DFT results

HSE06 hybrid DFT run on CoScTe (F-43m) finished: calculated direct band gap = 1.71 eV, calculated band gap with SOC = 1.25 eV
HSE06 hybrid DFT run on Na2CdSnS4 (I-4) finished: calculated direct band gap = 3.07 eV, density ρ = 3.11 g/cc, energy relative to competing phases = 0 meV per atom
HSE06 hybrid DFT run on GaAlSb2 (P-4m2) finished: calculated direct band gap = 1.22 eV
HSE06 hybrid DFT run on AgInGeS4 (I-4) finished: calculated direct band gap = 2.13 eV
HSE06 hybrid DFT run on Cu2MgSiSe2S2 (Pmn21) finished: calculated direct band gap = 2.44 eV
HSE06 hybrid DFT run on CaSn2O4 (Imma) finished: calculated direct band gap = 2.70 eV
HSE06 hybrid DFT run on ScInN2 (Pmc21) finished: calculated direct band gap = 3.25 eV, calculated band gap with SOC = 2.77 eV
HSE06 hybrid DFT run on TbCu3Te3 (R-3) (remark: 4f levels left out) finished: calculated direct band gap = 1.82 eV, calculated band gap with SOC = 1.08 eV